We ran r2SCAN+rVV10 on the etch step *ReF2 + *F → ReF3(g) (the Re is an adatom, and takes F from the terrace) on Re(0001) bearing 3.8 terrace F per nm² (1.05 nm² cell) (remark: not checked against measurements; the open-shell product is less sure) and found that its overall activation energy with desorption included, taken as the largest climb from any state to a later one is 5.17 eV.
We ran RPBE//r2SCAN+rVV10 on the etch step (*Si)2(*SiH)SiBr + HBr(g) → (*Si)2SiBr2 + *SiH2 (HBr breaking the Si-Si dimer bond) on H-Si(100) surface (2×1, 1 H on each dimer atom) (1.18 nm² cell) (remark: not checked against measurements) and found that its energy of the product state with respect to the non-interacting reactants is 0.27 eV.
We ran DFT (r2SCAN) on interstitial H in amorphous InGaZnO4 (cooling rate of 270 × 10¹² K/s) (168-atom sample no. 3) (remark: a learned potential made the glass; not checked against measurements; the RPA puts such levels lower in energy; the trap may ionise in a larger cell) and found that its EC − ε(+1/-1) with each charge state at its lowest-energy site is -0.91 eV.
We ran r2SCAN+rVV10 on Ag 6-mer on monolayer hexagonal BN (lowest form found, unreacted with the surface) (remark: this method missed its lab check) and found that its Eb/n relative to isolated adatoms (positive = attractive) is 1.47 eV, its energy per atom relative to the bulk metal is 1.41 eV, its binding energy per atom relative to free atoms (positive = bound) is 1.76 eV, its energy to split into supported clusters of 4 and 2 atoms is 2.26 eV and its energy to split into supported clusters of 3 and 3 atoms is 3.22 eV.
When the reaction MoOCl4 → MoOCl3* + Cl* at a full inhibitor layer of butanal (bound by butanal → C4H7O* + ½ H2; 5.9 per nm²), less one molecule per cell, on bare Mo(110) (1.54 nm² cell, gas at 10 Pa) is calculated with transition-state theory on optB88-vdW//r2SCAN+rVV10 (remark: not checked against measurements; from a constrained structure, not a true saddle; the adsorbed precursor is ionized, so this holds only at about one per cell; the rate leaves out the wait in a deeper state, so may be far too fast; the top may be a constrained point on the way into the layer; with estimated vibrations), the common logarithm of the forward reaction rate coefficient (per second, from the adsorbed state) at 400 °C is 6.8.
We ran RPBE ΔSCF on r2SCAN+rVV10 geometries on a Mo atom (in C6H6Mo; bonded to 6 C, and to O and 3 Ru of the surface) of reacted Mo(C6H6)2 (split into C6H6Mo (on O and Ru) and C6H6 (with no bond to the surface)) on Ru(0001) with a quarter monolayer of atomic oxygen adsorbed at hcp hollows in a (2×2) arrangement (coverage 0.99 per nm²) (remark: not checked against measurements; other products may be lower; less sure for a transition metal in a compound) and found that its Mo 3d5/2 BE shift from Mo with 12 bonded C neighbors in Mo(C6H6)2 vapor (WF of the adsorbate-free surface added) is 0.57 eV.
When Pd_Ru in RuAl(100) (Al-terminated, site depth 4.3 Å) is calculated with RPBE on rescaled rev-vdW-DF2 geometries (remark: the same calculation in rev-vdW-DF2 missed its lab check on pure metals), the Pd_Ru defect formation energy with chemical potentials from solid Pd and solid Ru is -0.91 eV.
We ran r2SCAN+rVV10 on rescaled rev-vdW-DF2 geometries on As_Nb in NbSi2(10-12) (Si-terminated, site depth 0.7 Å) (As relaxes off the site) (remark: the same calculation in rev-vdW-DF2 missed its lab check on pure metals; reference state: metastable, as a structure with a displaced host atom lies lower) and found that its energy change on moving the impurity to this site from an equivalent site 4.1 Å below the surface is -2.99 eV.
We ran PBEsol ΔSCF on r2SCAN+rVV10 geometries on an O atom (in C3H7O2Si; bonded to C; accepting 2 H bonds from O) of the adsorbed product of the step O-SiMe2(NMe2)* + HCOOH → O-SiMe2(O2CH)* + HNMe2 (earlier: SiMe2(NMe2)2 binds at O-H and loses NMe2 as HNMe2) on α-cristobalite SiO2 (101) with silanol number αOH = 4.9 nm⁻² (single silanols) (coverage 0.61 per nm²) (remark: its lab check passed, but had no case like this; the product may have lower forms) and found that its O 1s core ionization energy (relative to the vacuum level of the surface with no adsorbate, calibrated using one experimental peak) is 538.87 eV and its O 1s chemical shift referenced to the substrate's own O 1s line is 0.93 eV.
We ran HSE06 on r2SCAN+rVV10 geometries on a 3-layer stack of InSe in AbbA BccB AbbA stacking (sites lettered from the bottom, anions in capitals) (remark: not checked against measurements) and found that its valence band edge Ev relative to the upper vacuum level (at fractional position 0.15 along the line from Γ to K) is -6.009 eV, its layer 1 character of the valence-band maximum (bottom layer = 1) is 25 %, its layer 2 character of the valence-band maximum (bottom layer = 1) is 49 %, its layer 3 character of the valence-band maximum (bottom layer = 1) is 25 %, its conduction band minimum at Γ relative to the top vacuum level is -4.379 eV and its CBM weight on layer 1 from the bottom is 29 %.
When gaseous Sn(allyl)Me3 (name: (allyl)trimethyltin) is calculated with B2GP-PLYP-D3(BJ)//ωB97X-D3(BJ) (remark: not checked against measurements), the vertical ionisation energy (VIE) is 8.37 eV and the first adiabatic ionization energy is 7.58 eV.
We ran ωB97X-D3(BJ) on gaseous NbF5 (name: niobium pentafluoride) and found that its net Hirshfeld charge on the Nb atom is 1.16 e, its algebraically smallest Hirshfeld charge of an individual fluorine atom is -0.26 e and its maximum Hirshfeld atomic charge q_max(F) is -0.22 e.
We ran HSE06 on r2SCAN geometries on a Ga atom (bonded to 4 O; 2.43 Å from the defect) at interstitial H (charge -1; as a hydroxyl; nearest metals Ga at 2.4 Å, Zn at 2.6 Å, In at 2.8 Å, In at 2.9 Å and Ga at 3.2 Å) in amorphous In-Ga-Zn oxide (In:Ga:Zn = 1:4:1) (remark: such values missed their lab check; a learned potential made the glass; metals trap two of the electrons, and in HSE06 such forms are almost never as stable as charge +1) and found that its nuclear quadrupole coupling constant C_Q of ⁷¹Ga is 11.7 MHz.
When the complexation equilibrium [MoF(H2O)5]²⁺ + F⁻ ⇌ [MoF2(H2O)4]⁺ + H2O in water is calculated with PBE0-D3(BJ)/SMD//B3LYP-D4 with no outer waters (remark: the same calculation in ωB97M-V/SMD missed its lab check; the method's mean absolute error on like measurements is 8.8 log units), the common logarithm of the equilibrium binding constant at 25 °C is 19.1.
We ran ωB97M-V//ωB97X-D3(BJ) on electron-impact cracking of CoBr(CO) gas to CoBr⁺ + CO + 2e⁻ (remark: not checked against measurements) and found that its thermochemical threshold at 0 K is 10.17 eV.
When La/Nb co-substituted Hf0.5Zr0.5O2 (monoclinic, P21/c) with cation fractions of 12.5% and 12.5%, respectively (stress-free, one quasi-random Hf12Zr12La4Nb4O64 cell) is calculated with HSE06 on r2SCAN+rVV10 geometries (remark: not checked against measurements), the calculated band-gap energy (counting any defect levels) is 4.37 eV.